Simulation summary

* WAs (space group I41md, #109): PET-OMAD-S (machine-learned potential) bulk elastic modulus 212 GPa
* MgGa2N2 (space group R-3m, #166): MACE-MPA-0 (machine-learned potential) bulk elastic modulus 85 GPa
* InLi7O4 (space group Pmmm, #47): MACE-MPA-0 (machine-learned potential) bulk elastic modulus 56 GPa
* PbLa2TiO6 (space group R-3, #148): MACE-MPA-0 (machine-learned potential) bulk elastic modulus 97 GPa